Simulation summary

We ran DFT-r2SCAN on Ti₄Al₂ON (P3̄m1) and found that its wavelength of the dip in reflectivity is 580 nm and its reflectance R(λ_dip) is 49 %. We ran DFT-r2SCAN on ordered CuIn₀.₅Al₁.₅ (P4̄m2) and found that its wavelength of the dip in reflectivity is 630 nm and its reflectance R(λ_dip) is 36 %.